Simulation summary

Compound  Space group  System  Functional  Remark  Surface energy [J/m2]
LaNiCuAl2  P4/nmm  (100) surface, 8.4 Å film  rMS-RPBEl  doubtful: it includes the strain energy of another functional's geometry  1.26
ScBa2O4(001) surface  I4/mmm  6.6 Å film  PBEsol  -  0.53